## rhombohedral SrNiCuZn (No. 160)
TASK results
density of states within about 0.2 eV of the Fermi level: 0.391 states/eV per atom
mean Fermi velocity: 5.719 10⁵ m/s

## Ti3Cu2In3 (P-62m)
rVV10 results
formation energy: -0.10 eV per atom

## monoclinic Cs5AuCl4 (No. 12)
DFT-HSE06 results
mean distance from the Cs site to its 6 nearest neighbours: 3.558 Å

## HfSn2S6, 2D form, biaxially strained in plane by +2.4%
DFT-PBEsol results
ionization energy: 6.73 eV

## CsCl-type InSe (No. 221)
DFT-HSE06 results
remark: doubtful: it includes the strain energy of another functional's geometry
formation energy: -0.18 eV per atom
measured: InSe (phase not stated): formation enthalpy -0.611 eV/atom (298 K, combustion calorimetry)

## tetragonal TiPtNiCd (No. 119)
LAK results
density of states within about 0.2 eV of the Fermi level: 0.446 states/eV per atom
mean Fermi velocity: 2.258 10⁵ m/s

## orthorhombic Ti5In3 (No. 65)
PET-OMat-S (machine-learned potential) results
volume: 18.8 Å³ per atom

## ZrAu2Al (P63/mmc)
DFT-PBEsol results
computed band gap: 0.00 eV

## tetragonal Ag2CoSnS4 (No. 82), (001)-plane biaxial strain: -1%
r2SCAN+rVV10 results
magnetic moment: 0.00 μB per atom

## CrAu8 (I4/mmm)
DFT-r2SCAN results
magnetic moment: 0.50 μB per atom

## monoclinic YCuSTe (No. 14)
DFT-PBEsol results
transverse speed of sound in a polycrystal: 2.370 km/s
elastic Debye temperature: 286.6 K

## monoclinic Zn4SeTe2S (No. 8), +1.6% [001] uniaxial strain, lateral dimensions fixed
DFT-HSE06 results
computed band gap: 1.76 eV